Simulation summary

1. HfZn (Pm-3m), (1 1 1) surface plane: r²SCAN electron work function 3.99 eV
2. CsBS2 (Immm), (1 1 4) surface plane: r²SCAN (remark: perhaps lowered by a distortion) surface energy 0.07 J/m^2
3. LiBC (P63/mmc): HSE06+D3 total magnetic moment per atom 0.00 μB per atom
4. Sc2InS4 (Fd-3m): r²SCANh formation energy from the elements -1.74 eV/atom
5. Ge3As2P (C2/m): r²SCAN+rVV10 total magnetic moment per atom 0.00 μB per atom
6. Cs2ZnSnTe4 (I-42m), start: r²SCAN: G₀W₀@r²SCAN minimum over k of Ec(k) − Ev(k) in r2SCAN-based G0W0 2.52 eV, offset of the smallest direct gap above the band gap in G0W0 starting from r2SCAN 0.50 eV
7. KZr2(AsO4)3 (R-3c): HSE06 calculated min. direct gap 6.29 eV
8. ErNiIn (P-62m): GGA-PBEsol B0 100 GPa
9. Cs2MgSiO4 (Cmc21): r²SCAN+U calculated band gap 4.65 eV
10. Cu3In2GaSe6 (C2), platinum substituting for copper: the study of a defect (r²SCAN, along one configuration coordinate) full width at half maximum of the defect emission at 300 K 0.26 eV, defect electron-phonon coupling strength (Huang-Rhys S) 22.5
11. ScPuO4 (P2/c): r²SCAN calculated band gap 0.75 eV
12. EuAu2Hg (Cmcm), (010) surface: r²SCAN surface energy 0.55 J/m^2
13. ordered Hf0.5Zr0.5Tc (Fm-3m), (3 3 1) surface plane: r²SCAN surface energy 2.60 J/m^2
14. Pt3Ag2 (R-3m): r²SCAN G 59 GPa, Young's modulus 161 GPa
15. calcite-type AlBO3 (R-3c): HSE06 HSE06 conduction-band complexity factor 2, HSE06 electron effective mass along the lightest direction 0.93 m₀, HSE06 conduction-band effective mass in the heavy-mass direction 0.99 m₀, smallest HSE06 direct gap between the first and second conduction bands near the band edge 0.80 eV, assured HSE06 conduction-band complexity factor 2, assured DOS mass md* for electrons from HSE06 1.48 m₀
16. RbLiMoO4 (Cc): r²SCAN+rVV10 crystallographic density Dx 3.35 g cm⁻³, formation energy with respect to competing phases -2 meV atom⁻¹, cohesion energy 5.15 eV/atom
17. HgAs2 (P-3m1): r²SCAN+D4 calculated band gap 0.51 eV
18. LaMn2Ge2 (I4/mmm): r²SCAN crystallographic density Dx 6.62 g cm⁻³, formation energy with respect to competing phases -130 meV atom⁻¹, electronic density of states at the Fermi level N(EF) 0.42 per eV per atom
19. Sr5Ge3 (I4/mcm): r²SCAN formation energy from the elements -0.66 eV/atom
20. HfNi12Ga3 (Im-3m): r²SCAN volume 11.5 Å³/atom
21. Ti2Rh3Cu (P4/mmm), (1 1 0) surface plane: r²SCAN surface energy 2.05 J/m^2
22. Th2AsTe2 (P-3m1): r²SCAN+rVV10 volume 34.2 Å³/atom
23. Sc3AlO6 (R-3): r²SCAN+rVV10 formation energy from the elements -3.78 eV/atom
24. Mg32TiRh31Si32 (Cm): r²SCAN (remark: the magnetic order is undecided) total magnetic moment per atom 0.01 μB per atom